DFT results

crystal & symmetry & functional & result \\
\hline
TiFeCoSn & No. 216 & r²SCAN & average net Bader charge per Ti atom 1.29 e; average net Bader charge per Fe atom -0.53 e; average net Bader charge per Co atom -0.62 e; average net Bader charge per Sn atom -0.14 e \\
rubidium metaphosphate & No. 14 & r²SCAN & average net Bader charge per Rb atom 0.91 e; average net Bader charge per P atom 3.84 e; average net Bader charge per O atom -1.58 e \\
Zr$_{6}$FeGe$_{2}$ & No. 189 & r²SCAN & average net Bader charge per Zr atom 1.00 e; average net Bader charge per Fe atom -2.15 e; average net Bader charge per Ge atom -1.94 e \\
LaNiSi2 & Cmmm & r²SCAN & average net Bader charge per La atom 1.46 e; average net Bader charge per Ni atom -0.53 e; average net Bader charge per Si atom -0.47 e \\
YAg(SO$_{4}$)$_{2}$ & No. 11 & r²SCAN & average net Bader charge per Ag atom 0.79 e; average net Bader charge per Y atom 2.37 e; average net Bader charge per S atom 4.09 e; average net Bader charge per O atom -1.42 e \\
Ca$_{3}$Pd$_{2}$Ag$_{4}$ & No. 12 & r²SCAN & average net Bader charge per Ca atom 1.39 e; average net Bader charge per Pd atom -0.96 e; average net Bader charge per Ag atom -0.56 e \\
Tl$_{3}$Cu$_{2}$NiBr$_{9}$ & No. 164 & r2SCAN+U+rVV10 & average net Bader charge per Tl atom 0.75 e; average net Bader charge per Cu atom 0.75 e; average net Bader charge per Ni atom 0.98 e; average net Bader charge per Br atom -0.53 e \\
La$_{2}$PtIn$_{8}$ & No. 123 & r²SCAN & average net Bader charge per La atom 1.24 e; average net Bader charge per Pt atom -1.33 e; average net Bader charge per In atom -0.14 e \\
Sr2MnCl6 & P21/c & r2SCAN+U+rVV10 & average net Bader charge per Sr atom 1.65 e; average net Bader charge per Mn atom 1.43 e; average net Bader charge per Cl atom -0.79 e \\
NiAl$_{2}$TeO$_{6}$ & No. 15 & r2SCAN+U & average net Bader charge per Ni atom 1.36 e; average net Bader charge per Al atom 2.56 e; average net Bader charge per Te atom 2.44 e; average net Bader charge per O atom -1.49 e \\
Na$_{3}$Ba$_{3}$AsP$_{2}$ & No. 189 & r2SCAN+rVV10 & average net Bader charge per Na atom 0.77 e; average net Bader charge per Ba atom 1.24 e; average net Bader charge per As atom -2.06 e; average net Bader charge per P atom -2.00 e \\
C$_{12}$H$_{9}$ClN$_{2}$S & No. 2 & r2SCAN+rVV10 & average net Bader charge per C atom 0.16 e; average net Bader charge per H atom 0.07 e; average net Bader charge per N atom -1.30 e; average net Bader charge per S atom 0.27 e; average net Bader charge per Cl atom -0.28 e \\
AgPS$_{2}$ & No. 15 & r²SCAN & average net Bader charge per Ag atom 0.44 e; average net Bader charge per P atom 0.87 e; average net Bader charge per S atom -0.65 e \\
PaRh2Pt & P4/mmm & r²SCAN & average net Bader charge per Pa atom 1.72 e; average net Bader charge per Rh atom -0.44 e; average net Bader charge per Pt atom -0.84 e \\
HfVCo & No. 74 & r²SCAN & average net Bader charge per Hf atom 1.26 e; average net Bader charge per V atom 0.17 e; average net Bader charge per Co atom -1.43 e \\
NiPtAl$_{2}$ & No. 123 & r²SCAN & average net Bader charge per Ni atom -1.10 e; average net Bader charge per Pt atom -2.90 e; average net Bader charge per Al atom 2.00 e \\